Q: What does rev-vdW-DF2 give for a single manganese atom substituted into the copper lattice 2.1 Å beneath the (111) face?
A: The Δz of Mn from the topmost clean-surface atoms (positive outward) is -2.00 Å, the shift of Mn from its lattice site is 0.06 Å, the shortest d(Mn–Cu) is 2.54 Å, the Bader charge of the manganese atom is 0.56 e, the change in the slab's magnetic moment is 3.9 μB and the max. host atom displacement is 0.06 Å.

Q: What does DFT-r2SCAN give for Ba-doped monoclinic ZrO2 (P21/c) with Ba on 9.38% of cation sites and charge-compensating vacancies on 4.69% of O sites (stress-free, one quasi-random Zr29Ba3O61 cell) (remark: not checked against measurements; the polar phase is strongly distorted)?
A: The relative energy with respect to the ferroelectric Pca2_1 phase is 0.6 meV per formula unit.